Calculated properties

tetragonal (P42/nmc) ZrO2 with La on 6.25% of the cation sites and W on 3.12% of the cation sites, stress-free, one quasi-random Zr29La2WO64 cell by HSE06 on r2SCAN+rVV10 geometries (remark: not checked against measurements) → highest occupied state relative to that of the ferroelectric Pca2_1 phase (anion alignment) -0.15 eV, conduction-band offset relative to the polar Pca21 phase (anion-aligned) 0.28 eV
tetragonal (P42/nmc) ZrO2 with Sc on 6.25% of the cation sites and Mo on 3.12% of the cation sites, stress-free, one quasi-random Zr29Sc2MoO64 cell by HSE06 on r2SCAN+rVV10 geometries (remark: not checked against measurements) → highest occupied state relative to that of the ferroelectric Pca2_1 phase (anion alignment) -0.18 eV, conduction-band offset relative to the polar Pca21 phase (anion-aligned) 0.29 eV
tetragonal (P42/nmc) phase of ZrO2 doped with Tm on 6.25% of cation sites, with 1.56% of the O sites vacant for charge compensation, stress-free, one quasi-random Zr30Tm2O63 cell by HSE06 on r2SCAN+rVV10 geometries (remark: not checked against measurements; 4f levels left out) → highest occupied state relative to that of the ferroelectric Pca2_1 phase (anion alignment) -0.12 eV, conduction-band offset relative to the polar Pca21 phase (anion-aligned) 0.67 eV
monoclinic P21/c Hf0.5Zr0.5O2 with 18.8% cation-site Tm doping and 4.69% of O sites vacant for charge compensation, stress-free, one quasi-random Hf13Zr13Tm6O61 cell by HSE06 on r2SCAN+rVV10 geometries (remark: not checked against measurements; the polar phase is strongly distorted; 4f levels left out) → highest occupied state relative to that of the ferroelectric Pca2_1 phase (anion alignment) -0.03 eV, conduction-band offset relative to the polar Pca21 phase (anion-aligned) 0.23 eV
Sc/W co-substituted ZrO2 (monoclinic, P21/c) with cation fractions of 12.5% and 6.25%, respectively, stress-free, one quasi-random Zr26Sc4W2O64 cell by HSE06 on r2SCAN+rVV10 geometries (remark: not checked against measurements) → highest occupied state relative to that of the ferroelectric Pca2_1 phase (anion alignment) -0.01 eV, conduction-band offset relative to the polar Pca21 phase (anion-aligned) 0.08 eV
tetragonal (P42/nmc) Hf0.5Zr0.5O2 with Si on 3.12% of the cation sites and Ce on 3.12% of the cation sites, stress-free, one quasi-random Hf15Zr15SiCeO64 cell by HSE06 on r2SCAN+rVV10 geometries (remark: not checked against measurements; the tetragonal cell is distorted, and is tetragonal only on average) → highest occupied state relative to that of the ferroelectric Pca2_1 phase (anion alignment) -0.10 eV, conduction-band offset relative to the polar Pca21 phase (anion-aligned) -0.07 eV
Ga/P co-doped tetragonal Hf0.5Zr0.5O2 (P42/nmc) with 6.25% Ga and 6.25% P on the cation sites, stress-free, one quasi-random Hf14Zr14Ga2P2O64 cell by HSE06 on r2SCAN+rVV10 geometries (remark: not checked against measurements; the tetragonal cell is distorted, and is tetragonal only on average) → highest occupied state relative to that of the ferroelectric Pca2_1 phase (anion alignment) -0.19 eV, conduction-band offset relative to the polar Pca21 phase (anion-aligned) 0.15 eV
nonpolar orthorhombic Pbcn Hf0.5Zr0.5O2 co-doped with 3.12% Y on the cation sublattice and 1.56% F on the anion sublattice, stress-free, one quasi-random Zr16Hf15YO63F cell by HSE06 on r2SCAN+rVV10 geometries (remark: not checked against measurements) → highest occupied state relative to that of the ferroelectric Pca2_1 phase (anion alignment) -0.33 eV, conduction-band offset relative to the polar Pca21 phase (anion-aligned) 0.18 eV
Sr/W co-doped tetragonal ZrO2 (P42/nmc) with 3.12% Sr and 3.12% W on the cation sites, stress-free, one quasi-random Zr30SrWO64 cell by HSE06 on r2SCAN+rVV10 geometries (remark: not checked against measurements) → highest occupied state relative to that of the ferroelectric Pca2_1 phase (anion alignment) -0.16 eV, conduction-band offset relative to the polar Pca21 phase (anion-aligned) 0.30 eV
non-polar orthorhombic (Pbcn) ZrO2 with Se on 3.12% of the anion sites, stress-free, Zr32O62Se2 cell by HSE06 on r2SCAN+rVV10 geometries (remark: not checked against measurements) → highest occupied state relative to that of the ferroelectric Pca2_1 phase (anion alignment) -1.16 eV, conduction-band offset relative to the polar Pca21 phase (anion-aligned) 0.11 eV
tetragonal (P42/nmc) HfO2 with Al on 12.5% of the cation sites, Si on 6.25% of the cation sites and compensating vacancies on 3.12% of the O sites, stress-free, one quasi-random Hf26Al4Si2O62 cell by HSE06 on r2SCAN+rVV10 geometries (remark: not checked against measurements; the tetragonal cell is distorted, and is tetragonal only on average) → highest occupied state relative to that of the ferroelectric Pca2_1 phase (anion alignment) -0.01 eV, conduction-band offset relative to the polar Pca21 phase (anion-aligned) 0.38 eV
non-polar orthorhombic (Pbcn) HfO2 with Sc on 12.5% of the cation sites and W on 6.25% of the cation sites, stress-free, one quasi-random Hf26Sc4W2O64 cell by HSE06 on r2SCAN+rVV10 geometries (remark: not checked against measurements) → highest occupied state relative to that of the ferroelectric Pca2_1 phase (anion alignment) -0.31 eV, conduction-band offset relative to the polar Pca21 phase (anion-aligned) 0.27 eV
nonpolar orthorhombic Pbcn polymorph of HfO2 at an Eu cation fraction of 6.25% and a compensating O-vacancy site fraction of 1.56%, stress-free, one quasi-random Hf30Eu2O63 cell by HSE06 on r2SCAN+rVV10 geometries (remark: not checked against measurements; 4f levels left out) → highest occupied state relative to that of the ferroelectric Pca2_1 phase (anion alignment) -0.27 eV, conduction-band offset relative to the polar Pca21 phase (anion-aligned) -0.21 eV
nonpolar orthorhombic Pbcn polymorph of Hf0.75Zr0.25O2 at an Gd cation fraction of 6.25% and a compensating O-vacancy site fraction of 1.56%, stress-free, one quasi-random Hf23Zr7Gd2O63 cell by HSE06 on r2SCAN+rVV10 geometries (remark: not checked against measurements; 4f levels left out) → highest occupied state relative to that of the ferroelectric Pca2_1 phase (anion alignment) -0.32 eV, conduction-band offset relative to the polar Pca21 phase (anion-aligned) -0.13 eV